{"formula": "ZrI₄ (zirconium(IV) iodide)", "sg": "C2/c, no. 15", "case": "neutral vacant iodine site (site 3 of 4), 40-atom supercell", "xc": "r2SCAN+D3(BJ)", "total spin magnetic moment of the cell [μ_B]": 1, "maximum local spin moment [μ_B]": 0.340}
{"formula": "AuMn₂N", "sg": "R3̄m, no. 166", "case": "neutral vacant gold site, 28-atom supercell, referenced to the pure elements", "xc": "DFT-PBEsol", "E_form [eV]": 1.59}
{"formula": "CaHfO₅Si", "sg": "C2/c, no. 15", "case": "lutetium at the calcium position, x_Lu = 25%", "xc": "hybrid DFT (HSE06)", "computed max. energy gap near E_F [eV]": 6.293, "computed HOMO-LUMO gap [eV]": 0.000}
{"formula": "SnSiGe2", "sg": "Pmm2", "case": "neutral Ge vacancy (site 3 of 6), 32-atom cell, from the pure elements", "xc": "SCAN", "remark": "doubtful: it includes the strain energy of another functional's geometry", "E_form [eV]": 2.44}
{"formula": "La3Ni", "sg": "Pnma", "case": "(100) surface, 10.5 Å film", "xc": "DFT (r2SCAN)", "surface energy per unit area [J/m^2]": 0.92}
{"formula": "Hf₃Te₂", "sg": "I4/mmm, no. 139", "case": "2D sheet, thickness of 3 layers", "xc": "r2SCAN+D3(BJ)", "energy of cleavage [J/m^2]": 0.57}
{"formula": "WVO4", "sg": "I41md", "case": "(110) surface, 7.1 Å film", "xc": "hybrid DFT (HSE06)", "average DOS within approximately ±0.2 eV of the Fermi level [states/eV per atom]": 0.175}
{"formula": "InGa6AlN8", "sg": "P3m1", "case": "neutral N vacancy (site 7 of 8), 48-atom cell, from the pure elements", "xc": "DFT (r2SCAN)", "E_form [eV]": 4.13}
{"formula": "PScSr", "case": "(100)-oriented film, ~10 Å thick, indexed on the ordered crystal's axes", "xc": "optB88-vdW", "average DOS within approximately ±0.2 eV of the Fermi level [states/eV per atom]": 0.861}
{"formula": "ZrTe₂ (zirconium(IV) telluride)", "sg": "P6₃mc, no. 186", "case": "yttrium at the zirconium position, x_Y = 12.5%", "xc": "HSE06+D3(BJ)", "average DOS within approximately ±0.4 eV of the Fermi level [states/eV per atom]": 0.170}
{"formula": "HfCuGe2", "sg": "P4/nmm", "case": "(101) surface, 6.9 Å film", "xc": "DFT (r2SCAN)", "electron work function [eV]": 4.99}
{"formula": "Ge₃PS₄Y₈", "sg": "R3̄m, no. 166", "case": "neutral native phosphorus interstitial, 32-atom supercell", "xc": "DFT (r2SCAN)", "average DOS within approximately ±0.4 eV of the Fermi level [states/eV per atom]": 0.227}
{"formula": "OPb₂SnSr", "sg": "P4/mmm, no. 123", "xc": "SevenNet-l3i5 (machine-learned potential)", "remark": "doubtful: the cell and its end members may not have kept one structure", "alloy formation enthalpy from the Pm3̄m parent compounds Sr₃SnO and Pb₃SnO [meV per atom]": -106.7}
{"formula": "In5Se6", "sg": "C2/m", "case": "Cd substituting for In (site 2 of 3), 1 in 15", "xc": "DFT (r2SCAN)", "average DOS within approximately ±0.4 eV of the Fermi level [states/eV per atom]": 0.224}
{"formula": "Ag₅Al(010) surface", "sg": "Cmmm, no. 65", "case": "6.0 Å thick", "xc": "r2SCAN+D4", "computed band gap E_g [eV]": 0.00}
{"formula": "ClSbTe", "sg": "P3m1, no. 156", "xc": "MS2", "orientationally averaged effective hole mass (harmonic average) [m_0]": 0.987}